According to HSE06, C interstitial near the interface of SiO2 on the (0001) and (000-1) faces of 4H-SiC, model 3 (4.9 Å into the amorphous SiO2 from interface 1, the Si face, (0001), of 4H-SiC against SiO2, bonded to 1 O + 1 Si at charge +2, bonded to 1 O + 2 Si at charge -1, Fermi level at the VBM of 4H-SiC, against graphite) (remark: one site in one model; includes a wider rearrangement of the stack; not checked against measurements) has a defect formation energy in charge state 0 of 4.80 eV and a defect formation energy in charge state -1 of 7.45 eV. According to rev-vdW-DF2, CH3CH2CH2CH2 adsorbed on the Ir (100) facet (remark: this method missed its lab check) has an E_form using CH4 gas and H2 gas as references of 1.65 eV. According to RPBE//rev-vdW-DF2, Hf(NH2)Cp adsorbed on Hf/N-terminated HfN(100) (remark: the same calculation in rev-vdW-DF2 missed its lab check) has an E_f (vs. Hf(s), CH4(g), NH3(g), H2(g)) of 4.79 eV. According to optB88-vdW//rev-vdW-DF2, Ru(acac)2 adsorbed on Al-terminated RuAl(100) precovered with 7.4 Al per nm² (1.61 nm² cell, acac: acetylacetonate) (remark: the same calculation in rev-vdW-DF2 missed its lab check on clean surfaces) has an E_f (vs. Ru(s), CH4(g), H2O(g), H2(g)) of 5.75 eV. At the rev-vdW-DF2 level, SiH3SiH2SiH2 adsorbed on Si-terminated MnP-type RhSi(011) (axes b < a < c) precovered with 4.4 CH2CHCH2 per nm² (slab area 1.58 × 10⁻¹⁴ cm² per cell) (remark: this method missed its lab check on clean surfaces; a bond is so stretched that an adsorbate may be little more than its pieces; the layer rearranges into a higher form than its reference, and a lower one may exist) shows an E_form using SiH4 gas and H2 gas as references of -1.27 eV and an E_ads − E_ads(clean surface), positive if weaker of 0.57 eV. According to optB88-vdW//rev-vdW-DF2, cyclo-[CH(SiCl2)CHCHCHCH] on Si-terminated Mo5Si3(110) (remark: the same calculation in rev-vdW-DF2 missed its lab check) has a formation energy ΔEf with respect to gaseous HCl, SiH4, CH4 and H2 of 2.04 eV. According to RPBE//rev-vdW-DF2, SiH3/Ru(0001) precovered with hfac at a density of 1.3 nm⁻² (1.59 nm² cell, hfac: hexafluoroacetylacetonate) (remark: the same calculation in rev-vdW-DF2 missed its lab check on clean surfaces) has an E_form using SiH4 gas and H2 gas as references of -1.92 eV. At the rev-vdW-DF2 level, atomic hydrogen adsorbed on rhodium (211) with carbon preadsorbed at 5.6 atoms/nm² (slab area 1.07 × 10⁻¹⁴ cm² per cell) (remark: this method missed its lab check on clean surfaces; the layer rearranges into a lower form than its reference) shows a H2(g)-referenced formation energy of -0.53 eV and an E_ads − E_ads(clean surface), positive if weaker of 0.03 eV. According to HSE06, F on O's site in amorphous In-Ga-Zn oxide (In:Ga:Zn = 1:2:1) (at an O site originally bonded to Ga at 1.84 Å, Zn at 1.92 Å, In at 2.10 Å, Fermi level at the conduction band minimum, against ½F2 and ½O2) (remark: a learned potential made the glass; not checked against measurements; one site in one model; includes a lasting rearrangement of the glass) has a formation energy in charge state +1 of -0.83 eV. According to optB88-vdW//rev-vdW-DF2, cyclo[CCHCHCHCH] adsorbed on Si-terminated NiSi2(111) precovered with 15.6 Si per nm² (slab area 1.15 × 10⁻¹⁴ cm² per cell) (remark: the same calculation in rev-vdW-DF2 missed its lab check on clean surfaces; the surface itself rearranges; the layer rearranges into a lower form than its reference) has an E_form using CH4 gas and H2 gas as references of 4.86 eV. According to HISS, an O vacancy near the interface of monoclinic ZrO2(001) on amorphous SiO2 (3.5 Å into the amorphous SiO2 from interface 2, at a site bonded to 2 Si, Fermi level at the VBM of monoclinic ZrO2, against O2 molecules) (remark: one site in one model; not checked against measurements) has a defect formation energy in charge state +1 of 3.68 eV and a defect formation energy in charge state 0 of 5.38 eV. At the r2SCAN level, a Si vacancy near the interface of Si3N4 on Si(001) (2.5 Å into the Si from interface 1, at a site bonded to 4 Si, Fermi level at the VBM of Si, against Si) (remark: one site in one model; includes a wider rearrangement of the stack; the carrier is trapped on other atoms nearby; its rebonding leaves an atom further out short of a bond; not converged with the cell's size; not checked against measurements) shows a defect formation energy in charge state +1 of 2.84 eV and a defect formation energy in charge state -1 of 3.37 eV. At the RPBE//rev-vdW-DF2 level, Ti/Al3Ti(110) (adatom, Al-terminated surface, preadsorbed Al(CH3) at 5.7 nm⁻²) (slab area 1.4 × 10⁻¹⁴ cm² per cell) (remark: the same calculation in rev-vdW-DF2 missed its lab check on clean surfaces; the layer rearranges into a lower form than its reference; the search may have missed a lower arrangement of the layer) shows a formation energy referenced to solid Ti of -0.13 eV and an E_ads − E_ads(clean surface), positive if weaker of -0.81 eV. At the RPBE//rev-vdW-DF2 level, SiH2CH3 adsorbed on Si-terminated Mo3Si(110) precovered with 7.4 Br per nm² (1.35 nm² cell) (remark: the same calculation in rev-vdW-DF2 missed its lab check on clean surfaces) shows an energy of formation from CH4(g), SiH4(g) and H2(g) of 1.46 eV and an E_ads − E_ads(clean surface), positive if weaker of 1.86 eV. According to HSE06, a P vacancy near the interface of HfO2 on InP(001) with In surface termination (8.0 Å into the InP from interface 1, the upper cation-terminated (001) face of InP against HfO2, at a site bonded to 4 In, Fermi level at the VBM of InP, against black P) (remark: one site in one model; not checked against measurements) has a defect formation energy in charge state 0 of 2.94 eV and a defect formation energy in charge state -1 of 3.88 eV. At the rev-vdW-DF2 level, Al(CH3)3I adsorbed on Al-terminated D023-ZrAl3(110) (remark: this method missed its lab check; an adsorbate has partly split) shows an E_f (vs. Al(s), CH4(g), HI(g), H2(g)) of -0.51 eV. At the HISS level, interstitial H near the interface of SiO2 on relaxed Si0.25Ge0.75(001) (1.8 Å into the Si0.25Ge0.75 from interface 2, bonded to 1 Ge + 1 Si at charge +1, bonded to 1 Si at charge -1, Fermi level at the VBM of Si0.25Ge0.75, against H2 molecules) (remark: one site in one model; not checked against measurements) shows a defect formation energy in charge state +1 of 0.64 eV, a defect formation energy in charge state 0 of 1.02 eV and a defect formation energy in charge state -1 of 1.40 eV. According to HSE06, oxygen vacancy (V_O) close to the interface between amorphous HfO2 and amorphous Al2O3 (3.0 Å deep in amorphous HfO2 measured from interface 1, site bonded to 3 Hf atoms, Fermi level at its own VBM, O2 molecules as reservoir) (remark: one site in one model; not checked against measurements) has a defect formation energy in charge state +1 of 2.23 eV and a defect formation energy in charge state 0 of 6.13 eV. According to optB88-vdW//rev-vdW-DF2, cyclic CCH2CH2CHCCHCH2CH adsorbed on the Pt(111) surface (remark: the same calculation in rev-vdW-DF2 missed its lab check) has an E_form using CH4 gas and H2 gas as references of 6.96 eV. According to rev-vdW-DF2, SiBrCl/ScSi(010) (Sc/Si-terminated, axis convention c < a < b) (remark: this method missed its lab check; some starts fell apart, so it may be short-lived) has a formation energy ΔEf with respect to gaseous HCl, SiH4, HBr and H2 of -3.53 eV. At the rev-vdW-DF2 level, Co(CH2CHCH2)(CO)2 adsorbed on Co/Si-terminated CoSi2(110) (remark: this method missed its lab check) shows an E_f (vs. Co(s), CH4(g), H2O(g), H2(g)) of 4.82 eV. At the HSE06 level, Ga on Si's site near the interface of amorphous SiO2 on amorphous InGaZnO4 (0.1 Å into the amorphous SiO2 from interface 1, at a site bonded to 4 O, Fermi level at the VBM of amorphous InGaZnO4, against α-Ga and Si) (remark: one site in one model; a hybrid's energy for a metal is a doubtful reference; not checked against measurements) shows a defect formation energy in charge state 0 of 5.04 eV and a defect formation energy in charge state -1 of 6.10 eV. According to HISS, interstitial O near the interface of amorphous Al2O3 on amorphous InGaZnO4 (4.1 Å into the amorphous InGaZnO4 from interface 2, bonded to 1 Ga + 1 O + 1 Zn at charge 0, bonded to 1 Al + 2 In + 1 Zn at charge -2, Fermi level at the VBM of amorphous InGaZnO4, against O2 molecules) (remark: one site in one model; includes a wider rearrangement of the stack; not converged with the cell's size; its depth differs with its charge; not checked against measurements) has a defect formation energy in charge state -2 of 4.86 eV. At the r2SCAN level, interstitial Si near the interface of Si4O5N2 on Si(001) (4.4 Å into the amorphous Si4O5N2 from interface 1, bonded to 1 N + 1 O at charge +2, bonded to 1 H + 1 N + 1 O + 1 Si at charge 0, Fermi level at the VBM of Si, against Si) (remark: one site in one model; the defect moves or rebonds away from this site; not checked against measurements) shows a defect formation energy in charge state 0 of 1.17 eV.